PuAc3Rb4S8 in R-3m / HSE06 / calculated energy band gap: 2.84 eV
FrOsF6 in R-3m / HSE06 / calculated energy band gap: 3.83 eV
AuKAt4O12 in C2 / r²SCAN / calculated energy band gap: 2.51 eV
HfBa2Se4 in P21/m / HSE06 / calculated energy band gap: 2.89 eV
Ti8PtAu3 in P4/mmm / r²SCAN / calculated energy band gap: 0.00 eV
Y8Si3PS4 in R-3m / r²SCAN / calculated energy band gap: 0.00 eV
NbBaF7 in Pa-3 / HSE06 / calculated energy band gap: 7.15 eV
RbCmCl4 in P-1 / HSE06 / calculated energy band gap: 5.91 eV
Ca2AlNbO6 in P21/c / GW (G₀W₀@r²SCAN) / calculated energy band gap: 5.73 eV
AgMg2Sc in I4/mmm / r²SCAN / calculated energy band gap: 0.00 eV
FeCeCsSe3 in Cmcm / HSE06 / calculated energy band gap: 1.35 eV
Mn2BiRbCl8 in P-1 / HSE06 / calculated energy band gap: 4.07 eV
VIn2MgO6 in P1 / HSE06 / calculated energy band gap: 2.66 eV
Co2SbTe2 in P63/mmc / HSE06 / calculated energy band gap: 0.00 eV
MnMgRbTe3 in P21/m / HSE06 / calculated energy band gap: 0.40 eV
AlGeTe3 in P-31m / HSE06 / calculated energy band gap: 1.66 eV
Mn2Fe(CN)6 in P-31m / HSE06 / calculated energy band gap: 4.89 eV
VNa3OS3 in Pnma / HSE06 / calculated energy band gap: 2.85 eV
Ga3Rh2Ca in Cmcm / r²SCAN / calculated energy band gap: 0.00 eV
gehlenite C2AS / HSE06 / calculated energy band gap: 6.09 eV [experiment: optical gap 5.74 eV (tetragonal, powder, host absorption edge, undoped, diffuse reflectance)]
Cr3AlZn2S8 in R-3m / HSE06 / calculated energy band gap: 2.54 eV
V4CSe5 in C2/m / HSE06 / calculated energy band gap: 0.10 eV
Ba2SbO2SI in P21/m / r²SCAN+rVV10 / calculated energy band gap: 2.89 eV
P4O6 in P21/m / HSE06 / calculated energy band gap: 4.82 eV